r²SCAN+rVV10 gives Bi2ZnFeTe5 [P-1] a net magnetization of 0.00 μB/atom.